orthorhombic GaAl2N3 (Imm2), under an applied pressure of 20 GPa
functional: r2SCAN+D3(BJ)
static dielectric constant ε_0: 8